Simulation summary

We ran harmonic transition-state theory on RPBE//rev-vdW-DF2 on the reaction Ru(Me-amd)2(CO)2* → Ru(CH3NC(CH3)NCH2)(Me-amd)(CO)2* + H* on Ru(0001) precovered with 5.0 CH3 per nm² (1.59 nm² cell, Me-amd: N,N'-dimethylacetamidinate) (remark: may be too fast, as any rise to the separated fragments isn't counted; the reactant is unbound in this method, so this means little) and found that its log10 of the forward rate constant in s⁻¹ (200 °C) is 9.3, its log10 of the forward rate constant in s⁻¹ (300 °C) is 10.1 and its log10 of the forward rate constant in s⁻¹ (400 °C) is 10.6.
When the H abstraction step Ir(N,N′-dimethylacetamidinate)(CO)₂* → Ir(CH₃NC(CH₃)NCH₂)(CO)₂* + H* on iridium(111) at an Al precoverage of 11.2 nm⁻² (1.61 nm² cell, Me-amd: N,N'-dimethylacetamidinate) is calculated with harmonic transition-state theory on rev-vdW-DF2 (remark: this method missed its lab check on clean surfaces' barriers; the surface itself rearranges; an adsorbed state may be short-lived; the barrier may be far too high, as the path may not begin at the reactant's lowest pose; the search may have missed a lower arrangement of the layer; only an estimate, as no saddle converged; may be too fast, as any rise to the separated fragments isn't counted), the log10 of the forward rate constant in s⁻¹ (200 °C) is -0.6, the log10 of the forward rate constant in s⁻¹ (300 °C) is 1.8 and the log10 of the forward rate constant in s⁻¹ (400 °C) is 3.5.
We ran harmonic transition-state theory on rev-vdW-DF2 on the reaction CF2C(O)O* → CF2* + CO2* on Rh(100) (remark: this method missed its lab check on barriers) and found that its log10 of the forward rate constant in s⁻¹ (200 °C) is 4.8, its log10 of the forward rate constant in s⁻¹ (300 °C) is 6.3, its log10 of the forward rate constant in s⁻¹ (400 °C) is 7.4 and its log10 of the backward rate constant in s⁻¹ (300 °C, per site at unit coverages) is 2.1.
We ran harmonic transition-state theory on optB88-vdW//rev-vdW-DF2 on the ZrHI₃* + H* → ZrI₃* + H₂* step on Al-terminated ZrAl₃(110) with the D0₂₃ structure (remark: the same calculation in rev-vdW-DF2 missed its lab check on barriers; the saddle is only one stage's, and another may be higher; a lower path, on which other bonds change too, may exist; DFT didn't follow the whole path) and found that its log10 of the forward rate constant in s⁻¹ (200 °C, per site at unit coverages) is 2.3, its log10 of the forward rate constant in s⁻¹ (300 °C, per site at unit coverages) is 4.5, its log10 of the forward rate constant in s⁻¹ (400 °C, per site at unit coverages) is 6.1 and its log10 of the backward rate constant in s⁻¹ (300 °C, per site at unit coverages) is 9.1.